Calculated properties

ZrPd2Ga (No. 225) by HSE06 (remark: doubtful: it includes the strain energy of another functional's geometry) => formation energy per atom -0.9 eV atom⁻¹
As2S5 (No. 12) by PET-OMAD-S (machine-learned potential) (remark: doubtful: it includes the strain energy of another functional's geometry) => formation energy per atom 0.0 eV atom⁻¹ [observed: As2S5 (amorphous): formation enthalpy = -146 kJ/mol (298.15 K)]
Na2La2SbCl5 (No. 139) by HSE06+D3(BJ) (remark: doubtful: it includes the strain energy of another functional's geometry) => formation energy per atom -1.9 eV atom⁻¹
VNi (No. 221) by RPA@PBEsol (remark: doubtful: it includes the strain energy of another functional's geometry) => formation energy per atom 0.0 eV atom⁻¹
Hf2PdNi3Al2 (No. 156) by MACE-MPA-0 (machine-learned potential) => formation energy per atom -0.7 eV atom⁻¹
Ti2CoIrGe2 (No. 26) by mBEEF => formation energy per atom -0.7 eV atom⁻¹
Mg10N4SeS3 (P1) by SCAN (remark: doubtful: it includes the strain energy of another functional's geometry) => formation energy per atom -1.1 eV atom⁻¹
In3Ga5N5As3 (No. 25) by r2SCAN => formation energy per atom -0.2 eV atom⁻¹
Zr2GaB (No. 166) by r²SCAN+SOC => formation energy per atom -0.5 eV atom⁻¹
RbNaMnF5 (No. 47) by PBEsol => formation energy per atom -2.6 eV atom⁻¹
NbW3S3Se5 (No. 156) by r²SCAN+rVV10 (remark: doubtful: it includes the strain energy of another functional's geometry) => formation energy per atom -0.8 eV atom⁻¹
CrCo2PdN (No. 123) by SevenNet-l3i5 (machine-learned potential) => formation energy per atom -0.2 eV atom⁻¹
In5P2Bi2Sb (No. 5) by PBEsol+D3 (remark: doubtful: it includes the strain energy of another functional's geometry) => formation energy per atom 0.0 eV atom⁻¹
BeHgGe2As4 (I-42m) by PBEsol => formation energy per atom 0.0 eV atom⁻¹
HfWSe4 (P2/m) by HSE06 (remark: doubtful: it includes the strain energy of another functional's geometry) => formation energy per atom -0.8 eV atom⁻¹
Ag5PO4Te (No. 129) by BEEF-vdW => formation energy per atom -0.9 eV atom⁻¹
LiYbRhSb (No. 216) by r2SCAN => formation energy per atom -0.8 eV atom⁻¹
Cu2ZnGeSe4 (No. 82) by WC (remark: doubtful: it includes the strain energy of another functional's geometry) => formation energy per atom -0.3 eV atom⁻¹
TaPtSe3Te (No. 8) by PET-OMAD-S (machine-learned potential) (remark: doubtful: it includes the strain energy of another functional's geometry) => formation energy per atom -0.5 eV atom⁻¹
Zr3TaGa2C2 (No. 164) by PBEsol => formation energy per atom -0.8 eV atom⁻¹
RhPt5 (No. 65) by PET-OMat-S (machine-learned potential) => formation energy per atom 0.0 eV atom⁻¹
Mg3RuPd2Si3 (No. 189) by TM (remark: doubtful: it includes the strain energy of another functional's geometry) => formation energy per atom -0.5 eV atom⁻¹
Na2O (No. 164) by PBEsol => formation energy per atom -1.1 eV atom⁻¹ [observed: Na2O (anti-fluorite, Fm-3m): formation enthalpy = -99.4 kcal/mol (298 K)]
Zr5Ni2Pd (No. 115) by r2SCAN => formation energy per atom -0.2 eV atom⁻¹